Simulation summary

Task: estimate the PBE+D3(BJ) result for the copper gallium iodide CuGaI4 (space group C2/m).
Answer: formation energy -0.53 eV per atom

Q: What does LAK give for ordered In1.5Ga0.5O3 (space group R3) (remark: doubtful: it includes the strain energy of another functional's geometry)?
A: The formation energy is -2.02 eV per atom.